Calculated properties

When LiNaCl2 [P4/mmm] is calculated with PET-MAD-S 1.6 (machine-learned potential), the stiffness matrix element C44 is 16.66 GPa, the Voigt-Reuss-Hill Poisson ratio ν_VRH is 0.247, the aggregate compressional wave velocity VP is 5.151 km/s, the aggregate shear-wave velocity VS is 2.985 km/s and the ΘD (elastic) is 365.7 K.